We ran rev-vdW-DF2 on the band of the wag of SiH2 bonded to Cl and Si (one mode per cell) at the reacting site after the step SiH2Cl2(g) → SiH2Cl* + Cl* (at the two atoms of one dimer (bare Si and bare Si)) on otherwise H-covered Si(001)-2×1 (2.4 nm² cell) (remark: the product may have lower forms) and found that its ω_harm is 770 cm^-1.